Calculated properties

According to r²SCAN+rVV10, CrSnSe2 (P21/m) has a worst-axis ρ_0λ of 259 ×10⁻¹⁶ Ω m². At the r²SCAN level, Ca3NiGa2 (Pnma) shows a worst-axis ρ_0λ of 50.7 ×10⁻¹⁶ Ω m². At the r²SCAN level, Sc6Ag5Au (Cmmm) shows a worst-axis ρ_0λ of 13.0 ×10⁻¹⁶ Ω m². At the r²SCAN level, Ba3Au4Si4 (C2/m) shows a worst-axis ρ_0λ of 27.7 ×10⁻¹⁶ Ω m². At the r²SCAN level, Sr2Mo3As3 (P-6m2) shows a worst-axis ρ_0λ of 220 ×10⁻¹⁶ Ω m². At the r²SCAN level, Mn4AuSiC2 (P-6m2) shows a worst-axis ρ_0λ of 52.2 ×10⁻¹⁶ Ω m². At the r²SCAN level, Y2GaSn2 (C2/m) shows a worst-axis ρ_0λ of 64.0 ×10⁻¹⁶ Ω m². According to r²SCAN, V2Ir5Pt (Amm2) has a worst-axis ρ_0λ of 14.6 ×10⁻¹⁶ Ω m².